Computed values

compound  system  method  remark  C-H bond length in the transition state (breaking bond) [angstrom]  imaginary frequency of the transition state (magnitude, rigid slab) [1/cm]  Q_ads^TS (Bader, net) [e]  ZPE difference between transition state and initial state [eV]
CHCOH* dissociation to CCOH* + H* at the (100) surface of iridium  -  rev-vdW-DF2  -  1.50  862  -0.31  -0.15
the reaction Mo(C6H6)2* → Mo(cyclo[CCHCHCHCHCH])(C6H6)* + H* on Mo(321) precovered with 6.6 CO per nm²  1.67 nm² cell  rev-vdW-DF2  -  1.45  998  -1.27  -0.14
reaction Ru(EtCp)(dmpd)* → Ru(CH3C(CH2)CHC(CH2)CH2)(EtCp)* + H* on Ru(10-15) precovered with 1.2 dmpd per nm²  1.69 nm² cell, dmpd: 2,4-dimethylpentadienyl  rev-vdW-DF2  -  1.50  788  -0.67  -0.16
reaction Rh(EtCp)(chd)* → Rh(cyclo[CH2CHCHCHCHCH])(EtCp)* + H* on Rh(111) precovered with 7.6 O per nm²  1.57 nm² cell, chd: 1,3-cyclohexadiene  rev-vdW-DF2  the layer has a lower arrangement that the search missed; counts from the reactant's rearranged layer; the top may be too high, as its layer is in a higher form than the reactant's; the search may have missed a lower arrangement of the layer  1.60  470  0.74  -0.13